{"formula": "CHCHCCH2O* + O* → CHCHCCHO* + OH* on Ru(10-15)", "xc": "rev-vdW-DF2", "C-H distance in the transition state (breaking bond) [Å]": 1.55, "H-O distance in the transition state (forming bond) [Å]": 1.24, "magnitude of the transition state's imaginary frequency (rigid slab) [cm-1]": 1753, "net Bader charge on the adsorbate in the transition state [e]": -1.79, "zero-point correction to the forward barrier [eV]": -0.19}
{"formula": "surface-bound Al(CH3CH(CH2)CH3)2(Me-amd) on RhAl(110) terminated by both aluminum and rhodium atoms", "case": "Me-amd: N,N'-dimethylacetamidinate", "xc": "rev-vdW-DF2", "zero-point energy change on adsorption [eV]": -0.01, "net Bader charge on the adsorbate [e]": -0.11, "work function change on adsorption (one adsorbate per 1.77 nm²) [eV]": -0.86, "highest harmonic wavenumber of the adsorbate [cm-1]": 3075}
{"formula": "(Sr, Ti)-codoped w-GaN with Sr on 12.5% and Ti on 12.5% of cation sites", "case": "zero stress, single Ga36Sr6Ti6N48 SQS, monodomain state", "xc": "r²SCAN+rVV10", "remark": "this method missed its lab check", "piezoelectric constant d33 [pm/V]": 4.6, "piezoelectric constant d31 [pm/V]": -2.0, "piezoelectric constant d15 [pm/V]": -4.3, "piezoelectric constant d33,f of a clamped film (along c) [pm/V]": 3.15}
{"formula": "*WOF → *WO + *F on t-WSi2(112) (tetragonal phase, Si-terminated)", "xc": "rev-vdW-DF2", "remark": "this method missed its lab check", "activation barrier from the adsorbed reactant [eV]": 0.89}
{"formula": "amorphous In-Ga-Zn oxide (In:Ga:Zn = 2:1:1)", "case": "O atom (bonded to 3 In and 1 Zn; 2.47 Å from the defect) at an O vacancy holding one H (charge +1; as H on metal; the missing O was bonded to 3 In and 1 Zn; nearest metals In at 1.9 Å, In at 2.5 Å, Zn at 2.6 Å, In at 2.7 Å and In at 3.3 Å)", "xc": "r2SCAN", "remark": "such values missed their lab check; a learned potential made the glass; includes a lasting rearrangement of the glass", "quadrupole coupling C_Q of ¹⁷O [MHz]": -3.62, "field-gradient asymmetry η": 0.22}
{"formula": "InGaZnO4 (amorphous, bare surface)", "case": "N atom (in C6H18N3Ti; bonded to 2 C and Ti) of reacted Ti(NMe2)4 (split into C6H18N3Ti (on O and Zn) and C2H6N (on Ga)), 0.86 nm⁻² coverage", "xc": "r²SCAN+rVV10", "remark": "one small patch, and a learned potential made the glass; other products may be lower", "bond length N-C [Å]": 1.45, "bond length N-Ti [Å]": 1.88, "height above the adsorbate-free surface's top heavy atom [Å]": 3.0}
{"formula": "clean CoSi2(111) with the surface stacking sequence Si/Co/Si", "case": "surface Si atom (bonded to 3 Co and 2 Si, and to F of the adsorbate; 0.2 Å below the adsorbate-free surface's top heavy atom) beside reacted SF4 (split into FS (on Co and Si) and 3 × F (on Si)), 0.91 nm⁻² coverage", "xc": "r²SCAN+rVV10", "remark": "other products may be lower", "shortest bond length Si-Co [Å]": 2.32, "longest bond length Si-Co [Å]": 2.41, "bond length Si-Si [Å]": 2.49, "bond length Si-F (to the adsorbate) [Å]": 1.60}
{"formula": "cubic C", "sg": "Fd-3m, #227", "case": "primary C recoil, PKA coordinated by 4 C, 184-atom supercell, 0 K, recoil direction [-1 -0.32 -0.49], 54° from the direction to a bonded neighbor, impact parameter 0.4 Å with the C atom 2.9 Å ahead, single trajectory, PKA energy 42.8 eV", "xc": "RPBE on r²SCAN geometries", "remark": "not checked against measurements; run without spin, though a magnetic state lies lower", "energy stored in the relaxed damage [eV]": 20.00}
{"formula": "the aqueous cleavage of the Si-O bond of Si(OSi(OH)3)(OH)2-OSi(OH)3 (a cluster model of SiO2) by H3PO4", "case": "3 further explicit waters, etchant at 1 mol/L, associative path", "xc": "ωB97M-V/SMD//B3LYP-D4", "remark": "this method missed its lab check", "Gibbs energy barrier at 25 °C (largest rise from the reactants or any minimum reached first) [kJ/mol]": 63.3, "log10 of the Eyring rate per bond in s⁻¹ (25 °C, 1 mol/L of etchant)": 1.7, "log10 of the second-order Eyring rate constant per bond in L mol⁻¹ s⁻¹ (25 °C, dilute limit)": 1.7}
{"formula": "initially bare wurtzite ZnO(10-10), after adsorbing 6.0 H per nm²", "case": "removal of one surface atom as H2O(g), 1.34 nm² cell", "xc": "HSE06//r²SCAN+rVV10", "remark": "not checked against measurements; an upper bound", "removal energy (at the easiest site found, with any ligands taken from the surface) [eV]": 1.22}
{"formula": "reaction Mo(N(CH3)2)4(g) → Mo(s) + 4 HCN(g) + 4 H2(g) + 4 CH3(g)", "xc": "rev-vdW-DF2", "remark": "this method missed its lab check, putting depositions too far uphill", "electronic reaction energy [eV]": 13.48, "reaction free energy with each gas at 1 bar (200 °C) [eV]": 4.02, "reaction free energy with each gas at 1 bar (300 °C) [eV]": 2.40, "reaction free energy with each gas at 1 bar (400 °C) [eV]": 0.77}
{"formula": "amorphous TiO2 with 4.1 OH per nm²", "case": "HfCl4 adsorbed on a full inhibitor layer of (dimethylamino)trimethylsilane (bound by SiMe3(NMe2) + H* → SiC3H9* + C2H7N; 3.4 per nm²), less one molecule per cell,, 1.46 nm² cell", "xc": "transition-state theory on rev-vdW-DF2//r²SCAN+rVV10", "remark": "not checked against measurements; one patch of a glass that a learned potential made; with estimated vibrations", "Arrhenius activation energy of molecular desorption (250 °C) [eV]": 1.34, "log10 of the rate constant of molecular desorption in s⁻¹ (150 °C)": 2.5, "log10 of the rate constant of molecular desorption in s⁻¹ (250 °C)": 5.6, "log10 of the rate constant of molecular desorption in s⁻¹ (350 °C)": 7.6}
{"formula": "Al2O3 (amorphous)", "case": "one Ar atom, at the diffusion-path bottleneck for a single cell, surrounding ring of 6 Al and 6 O, nearest atom of the undisturbed glass 1.42 Å from the centre, closest gas–glass pair Ar–Al at 2.45 Å", "xc": "rev-vdW-DF2 on r²SCAN+rVV10 geometries", "remark": "not checked against measurements; a learned potential made the glass; bonds of the glass change", "barrier to permeation (highest point of the easiest path through the glass, relative to the free gas) [eV]": 4.63}
{"formula": "wurtzite GaN", "case": "B_{Ga}–V_{Ga} complex, charge -1, spin 1, about C1 symmetry, nucleus: Ga with 4 N at 1.92 to 1.96 Å, 5.26 Å from the atom with the most spin", "xc": "HSE06", "remark": "the isotropic part lacks core polarization", "principal ⁶⁹Ga hyperfine value (smallest in size) [MHz]": -48.6, "principal ⁶⁹Ga hyperfine value (middle in size) [MHz]": -49.9, "principal ⁶⁹Ga hyperfine value (largest in size) [MHz]": -50.1}
{"formula": "gas-phase dissociative ionization e⁻ + Zr(MeCp)Me(OMe) → ZrMe(OMe) + MeCp⁺ + 2 e⁻", "xc": "r²SCAN-D4//ωB97X-D3(BJ)", "remark": "not checked against measurements; a ground state's spin is unsure", "thermochemical threshold energy at 0 K [eV]": 12.23}
{"formula": "NH2/NH-terminated β-Si3N4(0001) (6.0 NH2/nm², 6.0 NH/nm²)", "case": "etch step (*N)2(*NH)Ge(NH2) + HCl(g) → (*N)2(*NH)GeCl + NH3(g) (HCl replacing NH2; Ge in place of the reacting Si atom), 1.50 nm² surface cell", "xc": "r²SCAN+rVV10", "remark": "the saddle covers only a later part of the step", "Ge-Cl distance at the transition state (a bond that the reaction forms) [Å]": 2.49, "N-H distance at the transition state (a bond that the reaction forms) [Å]": 1.02, "Cl-H distance at the transition state (a bond that the reaction breaks) [Å]": 2.60, "Ge-N distance at the transition state (a bond that the reaction breaks) [Å]": 2.60}